First-principles data

According to RPBE on r²SCAN geometries, Ge impurity in NbSi2 (niobium disilicide) (P6222) (element-rich limits at μi = μi(pure element) or where a vacancy formation energy reaches zero, other compounds neglected) (remark: the same calculation in r2SCAN missed its lab check) has a Q (V_Si mechanism, equilibrium, Nb-rich, from the most stable site) of 2.14 eV and a Si-rich equilibrium activation enthalpy of diffusion via V_Si, with its most stable site as the zero of energy of 2.93 eV.
At the DFT (r2SCAN) level, dissolved Sb in CoSi2 (Fm-3m) (rich limits set by the pure elements or spontaneous vacancies, ignoring other compounds) (remark: this method missed its lab check; this route is in doubt) shows a Q (V_Si mechanism, equilibrium, Co-rich, from the most stable site) of 3.21 eV and a Si-rich equilibrium activation enthalpy of diffusion via V_Si, with its most stable site as the zero of energy of 3.83 eV.